DFT results

AlN(10-10) surface with each top-layer Al capped by one NH2 and each top-layer N by one H, band of the umbrella of CH3 bonded to N (3 modes per cell) at the reacting site after the step N-H* + Hf(NEtMe)4 → N-Hf(NEtMe)3* + HNEtMe, 0.9 nm² cell by r²SCAN+rVV10 (remark: noisy force constants; the product may have lower forms) -> ω_harm (lowest mode of the band) 1427 cm^-1, position of the band's highest-lying mode in the harmonic approximation 1432 cm^-1
gaseous ZrF(NMe2)⁻, doublet, anion of: (dimethylamido)fluorozirconium by ωB97X-D3(BJ) -> Zr-F internuclear distance 1.966 angstrom, Zr-N internuclear distance 2.072 angstrom, angle between the Zr–F and Zr–N bonds 135 degrees
dissociation of gaseous AcOH into HOCO and CH3, parent molecule: acetic acid by B2GP-PLYP-D3(BJ)//ωB97X-D3(BJ) (remark: not checked against measurements) -> BDE(0 K) 3.96 eV
amorphous multicomponent oxide with In, Ga and Zn cations in a mole ratio of 4:1:1, O atom (bonded to 1 In and 3 Zn; 2.60 Å from the defect) at interstitial H (charge -1; as H on metal; nearest metals Zn at 1.7 Å, Ga at 1.7 Å, Zn at 2.3 Å, Zn at 2.7 Å and Ga at 3.1 Å) by HSE06 on r²SCAN geometries (remark: such values missed their lab check; a learned potential made the glass; usually not the lowest form at this charge) -> ¹⁷O quadrupole coupling constant (C_Q) 2.25 MHz
Li2AuTl (space group F-43m), r2SCAN structure by LAK (remark: the lattice has imaginary phonons at 295 K in one or more functionals) -> average carrier speed at the Fermi level 11.2 ×10⁵ m/s
a 2-atom Ir cluster on bare TaC(100), unreacted with the surface by RPBE (remark: the same calculation in r2SCAN+rVV10 missed its lab check) -> energy of the heaped or upright form less the flat-lying form 2.18 eV
gaseous Cr(acac)2, name: bis(acetylacetonato)chromium by ωB97M-V without VV10//ωB97X-D3(BJ) -> total dipole moment 0.00 D
the reaction AlI* → Al* + I* on Al-terminated γ-TiAl(110) by optB88-vdW//rev-vdW-DF2 (remark: the same calculation in rev-vdW-DF2 missed its lab check) -> activation barrier relative to the adsorbed reactant 0.77 eV, energy of the activated complex relative to the reactant in the gas phase -1.62 eV
gaseous Li(OH), name: hydroxolithium by ωB97X-D3(BJ) -> net Hirshfeld charge on the Li atom 0.58 e, OH group charge (Hirshfeld) -0.58 e
amorphous InGaZnO4 (cooled at 270 K/ps), O atom (bonded to 1 Ga and 2 Zn; 2.73 Å from the defect) at interstitial H (charge +1; as a hydroxyl; nearest metals Ga at 2.5 Å, Zn at 2.5 Å, Ga at 2.7 Å, Ga at 3.4 Å and In at 3.4 Å) by LAK on r²SCAN geometries (remark: such values missed their lab check; a learned potential made the glass) -> ¹⁷O quadrupole coupling constant (C_Q) 3.43 MHz
reaction MoCp(NH)* → Mo(Cp)* + NH* on Mo/N-terminated β-Mo2N(001) by harmonic transition-state theory on r²SCAN+rVV10//rev-vdW-DF2 (remark: the same calculation in rev-vdW-DF2 missed its lab check on barriers) -> log10 of the rate constant of the forward reaction in s⁻¹ at 200 °C 1.4, log10 of the rate constant of the forward reaction in s⁻¹ at 300 °C 3.5, log10 of the rate constant of the forward reaction in s⁻¹ at 400 °C 5.0, log₁₀(k_−1/s⁻¹), reverse step, per site with θ = 1 for each reacting adsorbate, T = 300 °C 8.5
amorphous In-Ga-Zn oxide (In:Ga:Zn = 1:4:1), metal with a share of the trapped electrons at an O vacancy holding one H (charge -1; with two electrons trapped on metals) by LAK ΔSCF on r²SCAN geometries (remark: not checked against measurements; a learned potential made the glass; some sites may ionize in a larger cell; some sites include a lasting rearrangement of the glass; most sites are probably less stable than at charge +1) -> site-to-site variation (1σ) in the Ga 2p core-level shift across the 7 sites where the atom in question is Ga 0.40 eV